At the r²SCAN+U level, Ba2YMoO6 in P21/c shows a principal component of the electric field gradient at the barium site of 2.34 ×10²¹ V/m², a quadrupole asymmetry parameter for barium of 0.22, a size of the Ba NMR quadrupolar coupling C<sub>Q</sub> of 13.4 MHz, a max. NQR freq. (Ba) of 6.74 MHz, a principal component of the electric field gradient at the yttrium site of 5.58 ×10²¹ V/m² and a quadrupole asymmetry parameter for yttrium of 0.45.